DFT results

| Crystal | Symmetry | Functional | Result |
|---|---|---|---|
| CFKO₃Zn | P6̄ | r2SCAN meta-GGA | clamped-ion dielectric permittivity ε(∞) 2.47; lowest zone-center optical phonon frequency 138 cm^-1; highest zone-centre phonon wavenumber with the longitudinal-optical (LO) correction 1552 cm^-1; average polar-mode frequency ⟨ω⟩ 183 cm^-1 |
| potassium lithium thallium fluoride (K₂LiTlF₆) | Fm3̄m | r2SCAN meta-GGA | clamped-ion dielectric permittivity ε(∞) 2.25; lowest zone-center optical phonon frequency -56 cm^-1; highest zone-centre phonon wavenumber with the longitudinal-optical (LO) correction 502 cm^-1 |
| BNbO₄ | I4₁/amd | r2SCAN meta-GGA | clamped-ion dielectric permittivity ε(∞) 5.47; minimum optical vibrational frequency 150 cm^-1; highest zone-centre phonon wavenumber with the longitudinal-optical (LO) correction 1143 cm^-1; width of the negative-permittivity region between 770 and 1250 cm⁻¹ 90 cm^-1 |
| lithium metavanadate | R3c | r2SCAN meta-GGA | clamped-ion dielectric permittivity ε(∞) 5.45; lowest zone-center optical phonon frequency 184 cm^-1; highest zone-centre phonon wavenumber with the longitudinal-optical (LO) correction 930 cm^-1 |